- SrNi in Cmcm: r2SCAN bulk elastic modulus 34 GPa
- ScRh4ZnIn2 in P4/mmm: r2SCAN bulk elastic modulus 173 GPa
- Bi2RuO6 in C2/m: r2SCAN bulk elastic modulus 114 GPa
- Sc3RuPd2Ga3 in P-62m: r2SCAN bulk elastic modulus 125 GPa